First-principles data

When tetragonal SrPd8Cu4 (I4/mmm) is calculated with r2SCAN meta-GGA, the heat of formation is -0.23 eV atom⁻¹. When trigonal ScPaTiO6 (P-31c) is calculated with r2SCAN meta-GGA, the heat of formation is -3.66 eV atom⁻¹. When orthorhombic Ti6Fe5Ru (Immm) is calculated with r2SCAN meta-GGA, the heat of formation is -0.32 eV atom⁻¹. We ran r2SCAN+rVV10 on Rb2CrVS4 (C2/c) and found that its heat of formation is -1.21 eV atom⁻¹. When cubic Li6SnI8 (Fm-3m) is calculated with r2SCAN+rVV10, the heat of formation is -1.19 eV atom⁻¹. When K3As2Br9 (P-3m1) is calculated with r2SCAN+rVV10, the heat of formation is -1.13 eV atom⁻¹. We ran r2SCAN meta-GGA on hexagonal HfZrCu2Ga2 (P-6m2) and found that its heat of formation is -0.47 eV atom⁻¹. We ran r2SCAN+rVV10 on tetragonal Tl3Ge2Cl7 (I4/mmm) and found that its heat of formation is -1.06 eV atom⁻¹. When triclinic C13H13F2IN2 (P-1) is calculated with r2SCAN+rVV10, the heat of formation is -0.15 eV atom⁻¹. When orthorhombic Ba3Ca4Ag4 (Immm) is calculated with r2SCAN meta-GGA, the heat of formation is -0.18 eV atom⁻¹. We ran r2SCAN meta-GGA on orthorhombic Ca2ScAlS5 (Cmc21) and found that its heat of formation is -2.04 eV atom⁻¹. We ran r2SCAN meta-GGA on monoclinic Sc4CoGa (C2/c) and found that its heat of formation is -0.32 eV atom⁻¹. When La3Zn3Ge2SbO14 (P321) is calculated with r2SCAN meta-GGA, the heat of formation is -2.44 eV atom⁻¹. When triclinic MgMn4Si8O22 (P1) is calculated with r2SCAN+U, the heat of formation is -2.79 eV atom⁻¹. We ran r2SCAN meta-GGA on tetragonal Rb3MgF6 (I4/m) and found that its heat of formation is -2.87 eV atom⁻¹. When orthorhombic NiPtZn (Amm2) is calculated with r2SCAN meta-GGA, the heat of formation is -0.32 eV atom⁻¹.